Simulation summary

## gaspéite (CNiO₃)
spin-polarised G0W0@HSE06 results
energy of the lowest unoccupied d state relative to the CBM (G0W0 on HSE06): 0.00 eV

## rhombohedral CoLa₂MnO₆, start: HSE06
spin-polarised G0W0@HSE06 results
energy of the lowest unoccupied d state relative to the CBM (G0W0 on HSE06): 0.00 eV

## AgMnO2 (C2/m), start: HSE06
spin-polarised G0W0@HSE06 results
energy of the lowest unoccupied d state relative to the CBM (G0W0 on HSE06): 0.00 eV

## rhombohedral CrRbS₂ (R-3m), start: HSE06
spin-polarised G0W0@HSE06 results
energy of the lowest unoccupied d state relative to the CBM (G0W0 on HSE06): 0.00 eV

## CrAsO4 (I41md), start: HSE06
spin-polarised G0W0@HSE06 results
energy of the lowest unoccupied d state relative to the CBM (G0W0 on HSE06): 2.34 eV

## tetragonal FeO₄Sb (I4₁md), start: HSE06
spin-polarised G0W0@HSE06 results
energy of the lowest unoccupied d state relative to the CBM (G0W0 on HSE06): 0.60 eV

## zinc-blende CoO, start: HSE06
spin-polarised G0W0@HSE06 results
energy of the lowest unoccupied d state relative to the CBM (G0W0 on HSE06): 1.71 eV

## perovskite KCoF3 (Pm-3m), start: HSE06
spin-polarised G0W0@HSE06 results
energy of the lowest unoccupied d state relative to the CBM (G0W0 on HSE06): 0.42 eV